N diffusion along the coincidence interface of Ir(111) with two sheets of graphene, graphene strained by -0.5% and -0.5% to fit a 13:16 surface-cell match at 13.9° rotation
functional: rev-vdW-DF2
remark: the same calculation in r2SCAN missed its lab check; an idealized interface
N interstitial migration barrier along [1̄01]: 0.90 eV
N interstitial migration barrier along [12̄1]: 0.90 eV